Computed values

formula  case  functional  remark  Pb-Se distance (Pb with 5 neighbors) [Å]  shortest Pb-S distance (Pb with 5 neighbors) [Å]  longest Pb-S distance (Pb with 5 neighbors) [Å]  Sn-S distance (Sn with 5 neighbors) [Å]  shortest Sn-Se distance (Sn with 5 neighbors) [Å]  longest Sn-Se distance (Sn with 5 neighbors) [Å]
monolayer PbSnSSe adopting the SnS structure, with Sn and Se located above Pb and S  relaxed from a polar start  r2SCAN+rVV10  not checked against measurements  2.75  2.89  3.15  2.58  2.88  3.14